Simulation summary

defect complex of an oxygen vacancy and an added hydrogen atom near the a-SiO2/a-InGaZnO4 heterointerface (model 2), 2.1 angstroms inside the InGaZnO4 (amorphous) from interface 2 by HISS (remark: one site in one model; shallow levels aren't counted; the passivant doesn't stay bonded at the defect; its depth differs with its charge) -> charge state stable throughout the band gap of amorphous InGaZnO4 3 e
oxygen vacancy with 2 incorporated fluorine atoms near the interface of amorphous Al2O3 on amorphous InGaZnO4, 0.4 angstroms inside the Al2O3 (amorphous) from interface 2 by r²SCAN (remark: one site in one model; shallow levels aren't counted; includes a wider rearrangement of the stack) -> charge state stable throughout the band gap of amorphous InGaZnO4 0.00 e